{"compound": "α-cristobalite SiO2(101) surface with 4.9 single silanol groups per nm²", "system": "band of the O-H stretch of weakly hydrogen-bonded OH bonded to Si (the higher in wavenumber of 2 such; 2 modes per cell) at the reacting site before the step O-SiMe3* + SiCl4 → O-SiCl3* + SiMe3Cl (earlier: SiMe3(NMe2) binds at O-H and loses NMe2 as HNMe2), simulation cell of 1.6 nm²", "method": "GGA-PBEsol", "remark": "not checked against measurements; rough, from few k-points", "infrared intensity per cell, sum of the two in-plane polarizations [km/mol]": 880}
{"compound": "wurtzite GaN", "space_group": "P63mc", "system": "Mn on Ga's site next to a vacancy of Ga, charge -3, spin 2, about Cs symmetry, nucleus: Ga with 4 N at 1.93 to 1.96 Å, 3.27 Å from the atom with the most spin, mean of 2 alike", "method": "HSE", "remark": "may be spin-contaminated; the isotropic part lacks core polarization", "isotropic hf interaction constant a of ⁶⁹Ga [MHz]": 9.76, "b(⁶⁹Ga) (axial hf term, A∥ = a + 2b) [MHz]": 0.68}
{"compound": "4H-SiC", "space_group": "P63mc", "system": "defect pair of a vanadium-for-Si substitution and a Mg-for-Si substitution, 4H polytype, charge 0, Cs symmetry, local vibrational mode: the highest of 3, mostly of atoms other than the defect's Mg, in a phonon gap", "method": "r²SCAN", "fraction of the mode's kinetic energy on a C atom 2.06 Å from the defect's Mg atom": 0.41, "mode KE fraction on one nearby C": 0.18, "mode kinetic energy fraction on the defect Mg": 0.06, "mode KE fraction on one nearby V": 0.02}
{"compound": "*SiH(CH3)3 → *Si(CH3)3 + *H on Mo(110) predosed with oxygen to 10.7 atoms nm⁻²", "system": "A = 1.12 nm²", "method": "harmonic transition-state theory on r2SCAN+rVV10//rev-vdW-DF2", "remark": "the same calculation in rev-vdW-DF2 missed its lab check on clean surfaces' barriers; the layer has a lower arrangement that the search missed; the barrier may be too high, as the path starts above the reactants' lowest state; the saddle has no imaginary mode on a rigid slab; any barrier to entering the layer is left out; may be too fast, as any rise to the separated fragments isn't counted", "log₁₀ of the reaction probability per gas-surface collision at 300 °C, without blocking by the layer": -1.4}